According to r2SCAN+rVV10, Cl3FNp (space group C2/m) has a mean Bader atomic volume of neptunium of 17.6 Å3, a mean Bader atomic volume of chlorine of 27.5 Å3 and a mean Bader atomic volume of fluorine of 16.5 Å3.

According to DFT (r2SCAN), AuBi2O6Pd (space group P21/c) has a mean Bader atomic volume of bismuth of 18.9 Å3, a mean Bader atomic volume of palladium of 12.7 Å3, a mean Bader atomic volume of gold of 17.9 Å3 and a mean Bader atomic volume of oxygen of 12.5 Å3.

According to DFT (r2SCAN), ZrNi4 (space group C2/m) has a mean Bader atomic volume of zirconium of 13.2 Å3 and a mean Bader atomic volume of nickel of 12.4 Å3.

According to DFT (r2SCAN), AgAs2O2Y2Zn (space group P-4m2) has a mean Bader atomic volume of yttrium of 13.9 Å3, a mean Bader atomic volume of silver of 18.7 Å3, a mean Bader atomic volume of zinc of 13.5 Å3, a mean Bader atomic volume of arsenic of 27.7 Å3 and a mean Bader atomic volume of oxygen of 13.1 Å3.

According to DFT (r2SCAN), Ca2RhSnO6 (space group P21/c) has a mean Bader atomic volume of calcium of 11.3 Å3, a mean Bader atomic volume of rhodium of 10.9 Å3, a mean Bader atomic volume of tin of 9.8 Å3 and a mean Bader atomic volume of oxygen of 12.6 Å3.

At the r2SCAN+rVV10 level, C7H6FNO4 (space group C2/c) shows a mean Bader atomic volume of carbon of 8.4 Å3, a mean Bader atomic volume of hydrogen of 3.2 Å3, a mean Bader atomic volume of oxygen of 16.8 Å3, a mean Bader atomic volume of nitrogen of 13.2 Å3 and a mean Bader atomic volume of fluorine of 17.0 Å3.

At the DFT (r2SCAN) level, CrIr5 (space group Cmmm) shows a mean Bader atomic volume of chromium of 8.7 Å3 and a mean Bader atomic volume of iridium of 15.0 Å3.

At the DFT (r2SCAN) level, O5Sc2Se2Ti2 (space group I4/mmm) shows a mean Bader atomic volume of scandium of 10.0 Å3, a mean Bader atomic volume of titanium of 7.3 Å3, a mean Bader atomic volume of oxygen of 14.2 Å3 and a mean Bader atomic volume of selenium of 31.6 Å3.